Calculated properties

According to DFT (PBEsol), Ga4Co8Nb3Ta in Pm-3m, no. 221 has an electronic DOS in a window of about ±0.4 eV centered on the Fermi energy of 0.534 states/eV per atom, a degree of spin polarisation around E_F of 2.78 %, a maximum atom-resolved spin moment of 0.981 μB, a MAE per atom (> 0 for easy axis) of 0.000 meV atom⁻¹, a uniaxial magnetocrystalline anisotropy constant K_u (positive for easy axis) of 0.000 MJ/m³ and a M_orb for the most magnetic atomic species of 0.040 μB.
According to HSE06 hybrid DFT, the BiKO2(100) surface in C2/c, no. 15 (t_film = 9.6 Å) has a calculated smallest direct gap of 3.144 eV.
At the r2SCAN meta-GGA level, a neutral O-site vacancy (site 3 of 3) in PtBaAs2O8 in C2/m, no. 12 (36-site supercell, all Δμ = 0 relative to the elemental phases) shows a ΔE_f of 2.37 eV.
At the SOGGA level, Ir2TiHfY4Si4 in I-42m, no. 121 (remark: doubtful: it includes the strain energy of another functional's geometry) shows a formation energy per atom of -0.90 eV atom⁻¹.